Formula; Space group; Case; Theory; Remark; Result
MgCdS2; R3m; -; DFT-r2SCAN; -; "longitudinal e_max 0.36 C m⁻²; largest longitudinal piezoelectric charge coefficient 6.2 pC/N; maximum piezoelectric strain constant in shear 10.6 pC/N; magnitude of the hydrostatic piezoelectric coefficient d_h 0.1 pC/N; effective g_33 along the optimum direction 90.8 mV m/N; highest thickness coupling coefficient k_t² 2.0 %"
MnPS3; No. 162; -; r2SCAN+rVV10; -; gravimetric heat capacity at constant volume (298 K) 0.586 J g⁻¹ K⁻¹
MgRuO4 (magnesium ruthenium oxide); No. 30; -; DFT-r2SCAN; may be too low, without LO-TO splitting; ω_max 758 cm-1
LiLuF4; I41/a; -; DFT-r2SCAN; -; highest infrared-active longitudinal optical mode frequency 585 cm-1
GeS; No. 129; hole carriers; r2SCAN with spin–orbit coupling; The undoped crystal's own electrons and holes change the coefficient by 10 μV/K or more up to 10¹⁸ per cm³ at 900 K, and the second set's often at heavier doping and lower temperature too. Those values hang on the gap, and on giving electrons and holes the same relaxation time. r2SCAN usually makes a gap too narrow. HSE06 gives these bands a gap of 1.13 eV; "thermopower at 600 K for a doping level of 1e+18 cm⁻³ 552 μV/K; thermopower at 600 K for a doping level of 1e+19 cm⁻³ 359 μV/K; thermopower at 600 K for a doping level of 1e+20 cm⁻³ 198 μV/K; thermopower at 600 K for a doping level of 1e+21 cm⁻³ 81 μV/K"
CaAgP3O9; No. 2; n-type carriers; HSE06 with spin–orbit coupling; -; "thermopower at 600 K for a doping level of 1e+18 cm⁻³ -519 μV/K; thermopower at 600 K for a doping level of 1e+19 cm⁻³ -322 μV/K; thermopower at 600 K for a doping level of 1e+20 cm⁻³ -143 μV/K; thermopower at 600 K for a doping level of 1e+21 cm⁻³ -33 μV/K"
Ag6Mo2O7ClF3; No. 156; hole carriers; HSE06 with spin–orbit coupling; -; "thermopower at 900 K for a doping level of 1e+18 cm⁻³ 754 μV/K; thermopower at 900 K for a doping level of 1e+19 cm⁻³ 555 μV/K; thermopower at 900 K for a doping level of 1e+20 cm⁻³ 357 μV/K; thermopower at 900 K for a doping level of 1e+21 cm⁻³ 161 μV/K"
K2GeF6; P63mc; -; DFT-r2SCAN; -; "average K vibrational frequency ω_av 119 cm-1; average Ge vibrational frequency ω_av 311 cm-1; average F vibrational frequency ω_av 312 cm-1"
Sr3Ga3TaSi2O14; P321; electrons; HSE06 with spin–orbit coupling; -; "thermopower at 900 K for a doping level of 1e+18 cm⁻³ -617 μV/K; thermopower at 900 K for a doping level of 1e+19 cm⁻³ -420 μV/K; thermopower at 900 K for a doping level of 1e+20 cm⁻³ -233 μV/K; thermopower at 900 K for a doping level of 1e+21 cm⁻³ -84 μV/K"
CaCuP2O7; No. 14; -; r2SCAN and HSE06; -; highest infrared-active longitudinal optical mode frequency 1217 cm-1
Na2PtO2 (sodium platinum oxide); No. 71; -; DFT-r2SCAN; -; "average self-force constant of Na 64 N/m; average self-force constant of Pt 376 N/m; average self-force constant of O 205 N/m"
ScAgGe (scandium silver germanide); No. 189; hole carriers; r2SCAN with spin–orbit coupling; The undoped crystal's own electrons and holes change the coefficient by 10 μV/K or more up to 10²⁰ per cm³ at 300 K, up to 10²¹ at 600 K and up to 10²¹ at 900 K, and the second set's often at heavier doping and lower temperature too. Those values, of which some even have their sign reversed, hang on the overlap, and on giving electrons and holes the same relaxation time. r2SCAN can close a real gap. HSE06 gives these bands no gap; "thermopower at 900 K for a doping level of 1e+18 cm⁻³ 12 μV/K; thermopower at 900 K for a doping level of 1e+19 cm⁻³ 12 μV/K; thermopower at 900 K for a doping level of 1e+20 cm⁻³ 17 μV/K; thermopower at 900 K for a doping level of 1e+21 cm⁻³ 56 μV/K"
NiFeO(PO4); Pnma; -; r2SCAN+U; -; "dν/dP of the highest-wavenumber mode 4.2 cm-1/GPa; Grüneisen constant of the highest-frequency vibration 0.57; minimum Grüneisen coefficient of vibrational modes with wavenumbers of at least 50 cm-1 -4.5; volumetric elastic modulus 151 GPa"
In6WO12 (indium tungsten oxide); No. 148; 300 K; DFT-r2SCAN; -; "frequency ω at which the normalized cumulative κ_L reaches 50% 49 cm-1; frequency ω at which the normalized cumulative κ_L reaches 90% 169 cm-1"
Ag3Ni2O4 (silver nickel oxide); No. 194; -; r2SCAN+U; -; E_form -0.7 eV/atom
Zn2CrV3O8 (zinc chromium vanadium oxide); No. 148; -; r2SCAN+U; without LO-TO splitting; maximum zone-center phonon frequency (no LO-TO splitting) 682 cm-1